Simulation summary

rMS-RPBEl run on Pt₂NiCu₉ [Cmmm], Bᵢ× defect, 24-site supercell finished: D(E) averaged from about 0.4 eV below to about 0.4 eV above E_F = 0.360 states/eV per atom
WC run on Li2Tl [Cmcm] finished: D(E) averaged from about 0.4 eV below to about 0.4 eV above E_F = 0.291 states/eV per atom
DFT-r2SCAN run on V₂RhPt [Cmmm], Pt_{Rh}× defect, 32-site supercell finished: D(E) averaged from about 0.4 eV below to about 0.4 eV above E_F = 0.820 states/eV per atom
DFT (LDA) run on Hf₂RuGe₂ [P4/mbm], V_{Hf}× defect, 30-site supercell finished: D(E) averaged from about 0.4 eV below to about 0.4 eV above E_F = 0.493 states/eV per atom
DFT-HSE06 run on Ti₂Mo₄Si₅ [C2/c], Al_{Si} defect (next to 6 Mo, 3 Si and 1 Ti), 1 out of 20 finished: D(E) averaged from about 0.4 eV below to about 0.4 eV above E_F = 0.379 states/eV per atom
DFT-r2SCAN run on CoPt₄Ni₃Si₈ [Pm], Au_{Pt} defect (site 1 of 4), 1 out of 8 finished: D(E) averaged from about 0.4 eV below to about 0.4 eV above E_F = 0.252 states/eV per atom
DFT-HSE06 run on Ru₃CoRh₂Al₆ [Cmmm], Ir_{Co} defect, 1 out of 4 finished: D(E) averaged from about 0.4 eV below to about 0.4 eV above E_F = 0.268 states/eV per atom
DFT-HSE06 run on Ti₃Te₅ [P1̄], P_{Te} defect (site 4 of 5), 1 out of 20 finished: D(E) averaged from about 0.4 eV below to about 0.4 eV above E_F = 0.426 states/eV per atom
rVV10 run on ordered Hf₀.₆Zr₀.₄S₁.₆Te₀.₄ [P3̄m1] finished: D(E) averaged from about 0.4 eV below to about 0.4 eV above E_F = 0.271 states/eV per atom
DFT-r2SCAN run on α-Ti₃C₂Si finished: D(E) averaged from about 0.4 eV below to about 0.4 eV above E_F = 0.296 states/eV per atom
DFT-HSE06 run on Mg₂PtGaO₆ [R3] finished: D(E) averaged from about 0.4 eV below to about 0.4 eV above E_F = 0.302 states/eV per atom
MS-B86bl run on Mn5Fe2 [C2/c] finished: D(E) averaged from about 0.4 eV below to about 0.4 eV above E_F = 1.184 states/eV per atom
DFT-r2SCAN run on NiIn3 [P42/mnm] finished: D(E) averaged from about 0.4 eV below to about 0.4 eV above E_F = 0.455 states/eV per atom
DFT-HSE06 run on Ba₅SbP₂ [Fmmm] finished: D(E) averaged from about 0.4 eV below to about 0.4 eV above E_F = 0.433 states/eV per atom
rev-vdW-DF2 run on Zr₃CuAl₃Ge₂ [P6̄2m], V_{Al}× defect, 27-site supercell finished: D(E) averaged from about 0.4 eV below to about 0.4 eV above E_F = 0.526 states/eV per atom
DFT-r2SCAN run on VRh₆Ga [P4/mmm], Vac_{Rh}× defect (next to 8 Rh and 4 V), 32-site supercell finished: D(E) averaged from about 0.4 eV below to about 0.4 eV above E_F = 0.862 states/eV per atom